Computed values

niobium molybdenum oxide (NbMoO4) in Cmmm | GW (G0W0@HSE06) | calculated least direct gap 1.25 eV | calculated band gap with spin-orbit coupling 1.05 eV | quasiparticle weight at valence top 0.75 | quasiparticle weight at conduction bottom 0.77
cerium manganese germanide (CeMn2Ge2) in I4/mmm | r²SCAN | mean Bader basin volume (Ce) 21.4 Å³ | mean Bader basin volume (Mn) 14.3 Å³ | mean Bader basin volume (Ge) 22.6 Å³